First-principles data

* ordered Hg0.5Zn0.5Se0.5Te0.5 in P3m1, no. 156: PET-OMAD-S (machine-learned potential) compression modulus 49 GPa
* Mn3Fe3Co2 in P-4m2, no. 115: DFT (LDA) (remark: doubtful: it includes the strain energy of another functional's geometry) heat of formation 0.13 eV per atom
* L10 NiZn (110), 9.6-Å-thick slab: WC (remark: doubtful) density of electronic states g(E) within roughly 0.2 eV on either side of the Fermi level 0.407 states/eV per atom
* PtNiSi2 (010) in Pmc2_1, no. 26, 5.9-Å-thick slab: DFT-PBEsol (remark: doubtful) electronic density of states at the Fermi level N(EF) 0.881 states/eV per atom